Q: What does MS1 give for Cs2CdS2 (Ibam) (under biaxial strain of +1.6% in the (010) plane)?
A: The energy relative to the unstrained cell is 1.774 meV/atom and the mean in-plane stress, positive in tension is 0.569 GPa.

Task: estimate the LDA result for AgAlSiS4 (I-4) (+0.5% biaxial strain in the (001) plane).
Answer: energy relative to the unstrained cell 0.127 meV/atom and mean in-plane stress, positive in tension 0.196 GPa

Task: estimate the PET-OMAD-S (machine-learned potential) result for Pb3Sn3S2Se4 (P-3m1) (+1.5% strain applied along the [1-100] axis).
Answer: energy relative to the unstrained cell 0.739 meV/atom and uniaxial stress, positive in tension 0.604 GPa

Task: estimate the PET-MAD-S 1.6+D3(BJ) (machine-learned potential) result for BiSbTe5 (Cm) (uniaxial ε_[010] = -3%, ε_⊥ = 0).
Answer: energy relative to the unstrained cell 6.670 meV/atom and uniaxial stress, positive in tension -1.959 GPa

Q: What does r²SCAN give for zirconium germanate (I41/a) (under biaxial strain of +0.8% in the (100) plane)?
A: The energy relative to the unstrained cell is 1.561 meV/atom and the mean in-plane stress, positive in tension is 2.946 GPa.

Q: What does TPSS give for half-Heusler TiPtGe (F-43m) (under biaxial strain of +1.5% in the (110) plane)?
A: The energy relative to the unstrained cell is 5.783 meV/atom and the mean in-plane stress, positive in tension is 3.631 GPa.

Q: What does optB86b-vdW give for Sb2Se2Te (R3m) (uniaxial ε_[0001] = -3%, ε_⊥ = 0)?
A: The energy relative to the unstrained cell is 4.291 meV/atom and the uniaxial stress, positive in tension is -1.646 GPa.

Task: estimate the r²SCAN result for MgHgO2 (R-3m) (-1% uniaxial strain along [1-100]).
Answer: energy relative to the unstrained cell 0.678 meV/atom and uniaxial stress, positive in tension -1.359 GPa